amorphous ternary oxide containing gallium and zinc in a mole ratio of 2 to 1, O atom (bonded to 2 Ga and 1 Zn; 3.07 Å from the defect) at an O vacancy holding one H (charge +1; as H on metal; the missing O was bonded to 2 Ga and 1 Zn; nearest metals Zn at 1.7 Å, Ga at 1.8 Å, Ga at 3.1 Å, Ga at 3.3 Å and Ga at 3.3 Å) by LAK on r²SCAN geometries (remark: such values missed their lab check; a learned potential made the glass) => quadrupole coupling C_Q of ¹⁷O 3.73 MHz
decomposition of HCHO* into HCO* and H* over Rh(111) with MeCp preadsorbed at 1.9 × 10¹⁴ cm⁻², supercell area of 1.57 nm² by RPBE//rev-vdW-DF2 (remark: any barrier to entering the layer is left out) => energy of the transition state relative to the gas-phase reactant -0.12 eV